{"compound": "N dangling bond plus added H (two Si back-bonds) near the Si3N4/Al0.25Ga0.75N polar-face interfaces", "system": "1.8 Å into amorphous Si3N4 from interface 2 (N face, (000-1), of Al0.25Ga0.75N)", "method": "HISS", "remark": "one site in one model; a lower structure may be missing; not checked against measurements", "passivation reaction energy (negative if exothermic) exchanging atoms with H2 molecules (Fermi level at mid-gap of Al0.25Ga0.75N) [eV]": -2.31}
{"compound": "N_Si + H near the HfO2/Si(001) interface", "system": "interface 1 (HfO2 on the upper Si(001) face), 2.1 Å into the Si", "method": "HISS", "remark": "one site in one model; includes a wider rearrangement of the stack; not checked against measurements", "passivation reaction energy (negative if exothermic) exchanging atoms with H2 molecules (Fermi level at mid-gap of Si) [eV]": -0.96}
{"compound": "C on Si's site with added H near the interface of nitrided SiO2 on 4H-SiC(11-20)", "system": "2.3 Å into the 4H-SiC from interface 1", "method": "r2SCAN meta-GGA", "remark": "one site in one model; the passivant doesn't stay bonded at the defect; not checked against measurements", "passivation reaction energy (negative if exothermic) exchanging atoms with H2 molecules (Fermi level at mid-gap of 4H-SiC) [eV]": -0.25}
{"compound": "Ge vacancy with added 3 H near the interface of pseudomorphic Si0.5Ge0.5 on Si(001)", "system": "d_int = 3.5 Å (in Si0.5Ge0.5, from interface #1)", "method": "HISS", "remark": "one site in one model; not checked against measurements", "passivation reaction energy (negative if exothermic) exchanging atoms with H2 molecules (Fermi level at mid-gap of Si0.5Ge0.5) [eV]": -2.10}